[r²SCAN] N dangling bond (backed by three Ga) near the interface of Al2SiO5 on GaN(0001), 1.1 Å into the GaN from interface 2, the N face, (000-1), of GaN against Al2SiO5, total charge +1, reaction: among the atoms of N-H + H on an anion, a step that breaks N-H and O-H and forms N-H and O-H (remark: one path at one site in one model; a more direct path may be much lower; not checked against measurements): transition-state energy relative to an isolated neutral dangling bond, gas-phase H2 and a hole at the valence-band maximum of GaN = -1.85 eV